Computed values

Crystal & Space group & Theory & Remark & top zone-centre optical mode [cm⁻¹] \\
\hline
tetragonal ordered In0.6Al0.4P & I-4m2, #119 & GFN1-xTB (tight binding) & without LO-TO splitting & 376 \\